- NbW₃S₈ (P6̄m2), uniaxial strain ε = -2% along [0001]: PBE+D3(BJ) lattice parameter a 3.191 Å, unit-cell edge length c 23.61 Å, ρ 7.188 g/cm^3, ⟨dNN⟩ 2.419 Å, smallest first-neighbour distance of tungsten 2.411 Å, maximum distance from W to its first-shell neighbors 2.412 Å
- Ga₃AlP₄ (Pmm2): GW (G0W0@PBE) theoretical minimum direct energy gap 2.147 eV